First-principles data

DFT (PBEsol) gives orthorhombic Ga2 In1 N3(100) surface [Cmc2<sub>1</sub>] (5.0 Å film) an electron affinity of 4.82 eV.
DFT-LDA gives the (001) surface of Rb2CaH4 [I4/mmm] (21.9 Å film) an electron affinity of 1.38 eV.
HSE06 hybrid DFT predicts that a 2D form of Ge1 Se1 has an electron affinity of 3.21 eV.
DFT (PBEsol) gives rhombohedral Al3 As4 In2 Sb1(11-20) surface [R3m] (4.2 Å film) an electron affinity of 3.74 eV.
vdW-DF-cx gives the (001) surface of Cs2CdF4 [I4/mmm] (14.9 Å film) an electron affinity of 1.75 eV.
DFT-LDA gives trigonal Cd1 Mg1 Se2(11-20) surface [P3m1] (6.5 Å film) an electron affinity of 4.08 eV.
BLYP predicts that a sheet of In2Al2Se3Te3 (remark: doubtful) has an electron affinity of 4.74 eV.
DFT (PBEsol) predicts that orthorhombic Ge1 O4 Si1(110) surface [C222<sub>1</sub>] (15.2 Å film) has an electron affinity of 4.19 eV.
DFT (PBE) gives trigonal Ag1 As1 Bi1 I1(11-20) surface [P3m1] (4.3 Å film) an electron affinity of 3.72 eV.
DFT (PBE) predicts that a 2D form of B1 N1 (under +1.6% of biaxial strain in its plane) has an electron affinity of 1.30 eV.
PBE+D3(BJ) predicts that cristobalite-type GeO<sub>2</sub>(001) surface [P4<sub>1</sub>2<sub>1</sub>2] (5.5 Å film) has an electron affinity of 5.87 eV.
RPBE gives rhombohedral As1 Ga1 In1 Sb1(11-20) surface [R3m] (4.3 Å film) an electron affinity of 3.25 eV.
PBE+D4 predicts that the (11-20) surface of wurtzite BP [P63mc] (8.0 Å film) has an electron affinity of 4.61 eV.
RPBE gives the (010) surface of Ge2SiC3 [Cm] (9.6 Å film) an electron affinity of 4.34 eV.
HSE06@PBE gives zircon-type HfSiO<sub>4</sub>(110) surface (9.3 Å film) an electron affinity of 2.89 eV.
PBE+D3 predicts that the (010) surface of SiSn [Imm2] (6.3 Å film, hydrogen-capped) has an electron affinity of 3.72 eV.